Simulation summary

| formula | case | theory | result |
|---|---|---|---|
| the third transition state in the aqueous cleavage of the Si-O bond of Si(OSiH3)F2-OSiH3 (a cluster model of SiO2) by H3PO4 | 6 further explicit waters, etchant at 1 mol/L, associative path; at this point: Si-O breaks | B3LYP-D4/C-PCM | Si–O distance to the leaving group 2.164 Å; imaginary frequency magnitude 86 cm⁻¹ |
| second intermediate in the aqueous cleavage of the Si-O bond of Si(NH2)2(OH)-OSiH3 (a cluster model of silicon oxynitride) by water (helped by NH3) | 3 further explicit waters, etchant at 1 mol/L, associative path; at this point: adduct | B3LYP-D4/C-PCM | Si–O distance to the leaving group 1.670 Å |
| fourth transition state (TS4) of water attack on the Si-O bond of the SiO₂ model cluster Si(OH)₂F-OSiH₃ in aqueous solution | 4 further explicit waters, in pure water, associative path; at this point: Si-O breaks | B3LYP-D4/C-PCM | Si–O distance to the leaving group 2.182 Å; imaginary frequency magnitude 112 cm⁻¹ |
| the gas-phase protolysis SiI(OCH3)3 + HI → SiI2(OCH3)2 + CH3OH | - | ωB97X-D3(BJ) | Si–O bond distance (reacting bond, first reactant) 1.62 Å; Mayer bond order of the reacting Si-O bond in the first reactant 1.26; Hirshfeld atomic charge on silicon in reactant 1 0.48 e; second reactant's reacting H–I bond length 1.61 Å; second-reactant Mayer bond order for the H–I bond that undergoes reaction 0.99 |
| the second transition state in the aqueous cleavage of the Si-O bond of Si(OH)3-OC2H5 (a cluster model of deposited SiO2) by water | 3 further explicit waters, in pure water, associative path; at this point: 2 H transfers | B3LYP-D4/C-PCM | Si–O distance to the leaving group 1.744 Å; imaginary frequency magnitude 687 cm⁻¹ |
| second transition state in the aqueous cleavage of the Si-O bond of Si(OH)3-OGe(OH)3 (a cluster model of SiGe's oxide) by HF with HCl | 3 further explicit waters, etchant at 1 mol/L, its parts already together, associative path; at this point: H transfer | B3LYP-D4/C-PCM | Si–O distance to the leaving group 1.867 Å; imaginary frequency magnitude 400 cm⁻¹ |
| first transition state in the aqueous cleavage of the Si-O bond of SiH(CH3)2-OSiH3 (a cluster model of a silylated oxide or low-k film) by HF | 3 further explicit waters, etchant at 1 mol/L, associative path; at this point: Si-F forms and 2 H transfers | B3LYP-D4/C-PCM | Si–O distance to the leaving group 1.810 Å; imaginary frequency magnitude 495 cm⁻¹; bond-forming Si–F distance 1.996 Å; ∠(forming bond, bond to LG) 168 ° |
| the first transition state in the aqueous cleavage of the Si-O bond of Si(CH3)2(OH)-OSiH3 (a cluster model of a low-k organosilicate) by H2F3⁻ | 3 further explicit waters, etchant at 1 mol/L, associative path; at this point: Si-F forms | B3LYP-D4/C-PCM | Si–O distance to the leaving group 1.732 Å; imaginary frequency magnitude 139 cm⁻¹; bond-forming Si–F distance 2.252 Å; ∠(forming bond, bond to LG) 170 ° |
| fifth transition state in the aqueous cleavage of the Si-O bond of SiF3-OSn(OH)3 (a cluster model of a silicate of Sn) by HF2⁻ | 3 further explicit waters, etchant at 1 mol/L, associative path; at this point: Si-O breaks | B3LYP-D4/C-PCM | Si–O distance to the leaving group 2.896 Å; imaginary frequency magnitude 82 cm⁻¹ |
| TS2 structure on the Si–O cleavage pathway of Si(OSiH₃)(OH)₂-OSiH₃ (a molecular model of SiO₂) reacting with H₃PO₄ in water | 6 further explicit waters, etchant at 1 mol/L, associative path; at this point: H transfer | B3LYP-D4/C-PCM | Si–O distance to the leaving group 1.850 Å; imaginary frequency magnitude 347 cm⁻¹ |
| first transition state for cleavage of the Si–O bond in the SiGe cluster model SiH(GeH₃)₂-OH by HF₂⁻ in aqueous solution | 3 further explicit waters, etchant at 1 mol/L, associative path; at this point: Si-F forms | B3LYP-D4/C-PCM | Si–O distance to the leaving group 1.688 Å; imaginary frequency magnitude 129 cm⁻¹; bond-forming Si–F distance 2.158 Å; ∠(forming bond, bond to LG) 84 ° |
| third transition state for Si–O bond cleavage in Si(OH)₂F-OSi(OH)₃ (SiO₂ cluster model) by HF in water | 6 further explicit waters, etchant at 1 mol/L, associative path; at this point: Si-O breaks | B3LYP-D4/C-PCM | Si–O distance to the leaving group 2.207 Å; imaginary frequency magnitude 121 cm⁻¹ |